Simulation summary

With r²SCAN+rVV10, we obtain for C9H13EuN4O9 [P-1] a 44 component of the elastic stiffness tensor in Voigt notation of 24.9 GPa, a 55 component of the elastic stiffness tensor in Voigt notation of 19.2 GPa, a 66 component of the elastic stiffness tensor in Voigt notation of 22.6 GPa, a 14 component of the elastic stiffness tensor in Voigt notation of 2.5 GPa, a 15 component of the elastic stiffness tensor in Voigt notation of 7.0 GPa and a 16 component of the elastic stiffness tensor in Voigt notation of 4.4 GPa.
With r²SCAN+rVV10, we obtain for GdKGeS4 [P2_1] a 44 component of the elastic stiffness tensor in Voigt notation of 10.0 GPa, a 55 component of the elastic stiffness tensor in Voigt notation of 15.2 GPa, a 66 component of the elastic stiffness tensor in Voigt notation of 17.5 GPa, a 15 component of the elastic stiffness tensor in Voigt notation of -9.6 GPa, a 25 component of the elastic stiffness tensor in Voigt notation of 0.2 GPa and a 35 component of the elastic stiffness tensor in Voigt notation of 0.6 GPa.
With r2SCAN, we obtain for Cu2GeSeS2 [Imm2] a 44 component of the elastic stiffness tensor in Voigt notation of 48.3 GPa, a 55 component of the elastic stiffness tensor in Voigt notation of 43.7 GPa and a 66 component of the elastic stiffness tensor in Voigt notation of 21.5 GPa.
With r2SCAN, we obtain for AlPd6Fe2 [Fmmm] a 11 component of the elastic stiffness tensor in Voigt notation of 239 GPa, a 12 component of the elastic stiffness tensor in Voigt notation of 166 GPa, a 13 component of the elastic stiffness tensor in Voigt notation of 107 GPa, a 22 component of the elastic stiffness tensor in Voigt notation of 186 GPa, a 23 component of the elastic stiffness tensor in Voigt notation of 165 GPa and a 33 component of the elastic stiffness tensor in Voigt notation of 236 GPa.